Within DD-PBE0 on HSE06 geometries, a nearest-neighbor V_O–La_Hf pair in orthorhombic HfO2 in Pca21, orthorhombic (charge 0, spin 1/2, on the O site with 3 Hf at a mean 2.10 Å, about C1 symmetry, nucleus: Hf with 6 O at 2.04 to 2.20 Å, with the most spin) (remark: hardly checked against measurements for such a metal; the electron may be partly the host's own; the orbital term is left out, and may be large; the isotropic part lacks core polarization) is found to have an isotropic ¹⁷⁷Hf hyperfine coupling a of 164 MHz and an axial ¹⁷⁷Hf hyperfine coupling b (A∥ = a + 2b) of 12.2 MHz.